DFT results

formula; system; functional; average QTAIM atomic charge of Lu [e]; average QTAIM atomic charge of Zr [e]; average QTAIM atomic charge of O [e]
Lu-substituted polar orthorhombic ZrO2 with Lu on 6.25% of cation sites and 1.56% of the O sites vacant to compensate it; film constrained in plane to the (111) net of the polar phase, biaxially strained by 0%, own lowest-energy orientation, alloy modeled by one Zr30Lu2O63 SQS; r²SCAN+rVV10; 2.21; 2.69; -1.35